- GaTl2La3 [P-3m1]: PET-MAD-S 1.6 (machine-learned potential) elastic stiffness c44 8.11 GPa, VRH Poisson's ratio 0.432, polycrystalline longitudinal elastic wave velocity vl 2.623 km s⁻¹, shear sound speed (polycrystalline) 0.908 km s⁻¹, elastic Debye temperature θD 99.11 K